DFT results

monoclinic Ta3Ag2 (C2/m, No. 12); r²SCAN; theoretical density 14.16 g/cm^3; crystal binding energy relative to isolated atoms 5.86 eV/atom; Fermi-level density of states 0.787 per eV per atom
hexagonal CsTaW8Se6S12 (P6_3/mmc, No. 194); r2SCAN+rVV10; theoretical density 6.08 g/cm^3; energy above the convex hull of competing phases 27 meV atom⁻¹; crystal binding energy relative to isolated atoms 5.51 eV/atom
ScGeSe (P-3m1); HSE06+D3; theoretical density 4.94 g/cm^3; energy above the convex hull of competing phases 261 meV atom⁻¹
monoclinic MgZn5Ga3Sb3N12 (Pc, No. 7); r2SCAN+rVV10; theoretical density 6.09 g/cm^3; energy above the convex hull of competing phases 0 meV atom⁻¹; crystal binding energy relative to isolated atoms 3.84 eV/atom